AgAuCd4Ga2O8 in C2 | r2SCAN (remark: doubtful: the cell and its end members may not have kept one structure) | AgCd<sub>2</sub>GaO<sub>4</sub>–AuCd<sub>2</sub>GaO<sub>4</sub> mixing energy (Aem2 endmembers as reference) -0.400 meV/atom